Calculated properties

At the a mean-field microkinetic model on optB88-vdW//rev-vdW-DF2 (worse than guessing on published processes) level, Ir thermal ALD on Ir(111) with Ir(CH₂CHCH₂)₃ as the precursor and NH₃ as the co-reactant (doses: 10 Pa for 2 s then 100 Pa for 10 s, with 5 s purges) (remark: this model missed its lab check; the precursor already loosens a ligand as it lands; the model has no sink for the precursor's carbon, so any that stays limits growth; no sign that the precursor is stable; near this end, growth that counts as self-limited may still rise with the dose) shows a T_max of the ALD window (temperature scan from 50 to 400 °C) of 350 °C. At the a mean-field microkinetic model on r2SCAN+rVV10//rev-vdW-DF2 (worse than guessing on published processes) level, thermal ALD of Rh on Rh(111) from Rh(C2H4)2(acac), then chd (doses: 10 Pa for 2 s then 100 Pa for 10 s, with 5 s purges, acac: acetylacetonate, chd: 1,3-cyclohexadiene) (remark: this model missed its lab check; the model has no sink for the precursor's carbon, so any that stays limits growth; no sign that the precursor is stable; the slab's lower magnetic state isn't used) shows a T_max of the ALD window (temperature scan from 50 to 400 °C) of 225 °C. At the a mean-field microkinetic model on rev-vdW-DF2 (worse than guessing on published processes) level, Mo thermal ALD on Mo(110) (precursor: Mo(C5H5)2H2, reactant: H₂O₂) (doses: 10 Pa for 2 s then 100 Pa for 10 s, with 5 s purges) (remark: this model missed its lab check; the model has no sink for the precursor's carbon, so any that stays limits growth; no sign that the precursor is stable; saturation is unsure, as dense layers rebuild the surface; rests on which adsorbates are assumed to crowd each other; the precursor may go on decomposing, so the real window may end far lower; the film may be impure) shows a T_max of the ALD window (temperature scan from 50 to 400 °C) of 400 °C. According to a mean-field microkinetic model on optB88-vdW//rev-vdW-DF2 (worse than guessing on published processes), the [RhCl(CO)₂]2/purge/SiH₃CH₃/purge sequence for thermal RhSi ALD on MnP-structured RhSi(011) with Si termination (cell axes b < a < c) (doses: 10 Pa for 2 s then 100 Pa for 10 s, with 5 s purges) (remark: this model missed its lab check; growth from the precursor alone may be false; the model has no sink for the precursor's carbon, so any that stays limits growth; no sign that the precursor is stable; some by-products' volatility is assumed; saturation is unsure, as dense layers rebuild the surface; a dose's limit may be the assumed depth at some temperatures; near this end, growth that counts as self-limited may still rise with the dose) has a T_max of the ALD window (temperature scan from 50 to 400 °C) of 350 °C. At the a mean-field microkinetic model on rev-vdW-DF2 (worse than guessing on published processes) level, thermal ALD of Ru on Ru(0001) from Ru(C6H6)(tmm), then N2O (doses: 10 Pa for 2 s then 100 Pa for 10 s, with 5 s purges, tmm: trimethylenemethane) (remark: this model missed its lab check; the model has no sink for the precursor's carbon, so any that stays limits growth; no sign that the precursor is stable; rests on which adsorbates are assumed to crowd each other; the precursor may go on decomposing, so the real window may end far lower; the film may be impure) shows a T_max of the ALD window (temperature scan from 50 to 400 °C) of 400 °C. At the a mean-field microkinetic model on RPBE//rev-vdW-DF2 (worse than guessing on published processes) level, Co(CO)₃(NO)/Al(CH₃)₃/H₂ thermal ALD of CoAl (dosed in that order) on Al/Co-terminated CoAl(110) (doses: 10 Pa for 2 s then 100 Pa for 10 s then 100 Pa for 10 s, with 5 s purges) (remark: this model missed its lab check; growth from the precursor alone may be false; the model has no sink for the precursor's carbon, so any that stays limits growth; no sign that the precursor is stable; saturation is unsure, as dense layers rebuild the surface; near this end, growth that counts as self-limited may still rise with the dose) shows a T_max of the ALD window (temperature scan from 50 to 400 °C) of 400 °C.